First-principles data

According to DFT-r2SCAN, (H3O)SbTe3O12 (R3m, rhombohedral) has a magnetization M of 0.0 μB per atom.
According to DFT-HSE06, YWN3 (C2/c, monoclinic) has a calculated direct band gap of 3.51 eV, a bandgap calculated with spin–orbit coupling (SOC) of 3.33 eV, a density of 6.86 g/cc and an energy above the lowest-energy combination of other phases of 24 meV atom⁻¹.